Computed values

Ca₃CoN₃ in P6₃/m; r²SCAN; CBM effective mass 9.80 m_0
La₂ZnGa₁₀ in I4/mmm; r²SCAN; absorptive part of the interband relative permittivity at 0.5 eV 81; absorptive part of the interband relative permittivity at 0.75 eV 51; absorptive part of the interband relative permittivity at 1 eV 42; absorptive part of the interband relative permittivity at 1.25 eV 39; absorptive part of the interband relative permittivity at 1.5 eV 38; absorptive part of the interband relative permittivity at 2 eV 28
Li3Ta7O19 in P63/m; r2SCAN with spin–orbit coupling; spin splitting ΔEVB 0.00 meV; spin-splitting parameter α of the valence band 0.00 eV Å; energy separation of the spin-split conduction bands 0.00 meV; conduction band spin splitting parameter αc 0.00 eV Å
NaPu(CO₃)₂ in Pmc2₁; r²SCAN; NN C–O separation 1.28 Å; NN Na–O separation 2.30 Å; NN Pu–O separation 2.44 Å
CrRuRh6 in P4/mmm; r²SCAN; avg. Bader vol. (Cr) 9.7 Å^3; avg. Bader vol. (Ru) 13.4 Å^3; avg. Bader vol. (Rh) 14.3 Å^3
Ba₂Pt₄In₃Ge in P4̄m2; r²SCAN; absorptive part of the interband relative permittivity at 3 eV 7.3; absorptive part of the interband relative permittivity at 5 eV 6.2
Ca2MgReN4 in Pmn21; HSE06; calculated min. direct gap 0.98 eV
monoclinic BaSi₂O₅; r²SCAN; shear modulus 34.6 GPa; Young's modulus E 86.2 GPa; Poisson coefficient 0.24; ρ 3.72 g/cc; K 55.2 GPa; universal anisotropy index A^U 0.20; vs measured: BaSi2O5 (sanbornite (β, orthorhombic), Pnma): density 3.7 g/cm³
Na2CuMnO4 in P2/m; r2SCAN+U; VB1–VB2 splitting in the spin channel of the VBM 0.23 eV
ZrTa5Mo6 in Immm; r²SCAN; position of the reflectivity dip 470 nm; dip reflectivity R_dip 48 %
Sr₂RhRuO₈ in P1; r²SCAN; elastic stiffness constant C45 2.9 GPa; elastic stiffness constant C46 -2.1 GPa; elastic stiffness constant C56 10.8 GPa
Sc₃CuSe in C2/m; r²SCAN; mean net atomic charge of Sc from Bader analysis 1.10 e; mean net atomic charge of Cu from Bader analysis -1.69 e; mean net atomic charge of Se from Bader analysis -1.61 e